Simulation summary

Crystal & Symmetry & Theory & Color coordinate L* & Colour parameter a* & CIE 1976 b* coordinate & Chroma in the CIE L*a*b* colour space \\
\hline
In4Ge & C2/m & r2SCAN meta-GGA & 93 & 0.00 & -1 & 1 \\
YPd6Ge & P4/mmm & r2SCAN meta-GGA & 81 & -1 & 1 & 2 \\